Crystal  Case  Method  Remark  Isotropic HFCC (177Hf) of the atom with the largest spin population, charge state -2 [MHz]
O vacancy in the vicinity of the a-HfO2/a-La2O3 interface  a-HfO2 side, 5.2 Å from interface 2, site with 3 Hf nearest neighbors  HSE06  one site in one model; this method missed its lab check  55.4